Simulation summary

formula, space group, case, theory, remark, E_f [eV]
Bi₂InSbTe₆, -, "neutral Vac_{Te} (next to 3 Bi, 1 In and 2 Sb) in a sheet, 20-atom cell, from the pure elements", SevenNet-0 (machine-learned potential), -, 0.85
Na₃Li₃Cl₄I₂, P2/m, "neutral Vac_{Na} (next to 3 Cl and 3 I), 24-atom cell, from the pure elements", PBE, doubtful: it includes the strain energy of another functional's geometry, 2.55
calcium carbide, I4/mmm, "neutral Vac_{C}, 48-atom cell, Ca-rich", PET-OMat-S+D3(BJ) (machine-learned potential), -, 3.00
ordered Ba₀.₅Sr₀.₅O, C2/m, "neutral Ba_{Sr}, under -3.6% of biaxial strain in the (11-20) plane ({110} on the underlying cubic axes), 36-atom cell, from the pure elements", SevenNet-l3i5 (machine-learned potential), -, 0.75